compound & symmetry & method & remark & formation energy [eV atom⁻¹] \\
\hline
LaSnSe & P4/nmm & BEEF-vdW & doubtful: it includes the strain energy of another functional's geometry & -1.35 \\
Sc$_{2}$AgGa & P4/mmm & PET-OMAD-S (machine-learned potential) & - & -0.48 \\